formula	space group	system	theory	cleaving energy [J/m^2]
monoclinic Hf₄ZrS₁₀	C2/m, monoclinic	2D slab, N = 2 layers	PBE+D3(BJ)	0.42
monoclinic WMoS₂Se₂	Cm, monoclinic	2D slab, 1 ML	optB88-vdW	0.42
monoclinic WMoS₂Te₂	Cm, monoclinic	2D slab, N = 2 layers	rVV10	0.43
hexagonal GaS	-	2D slab, 1 ML	PBE+D3(BJ)	0.28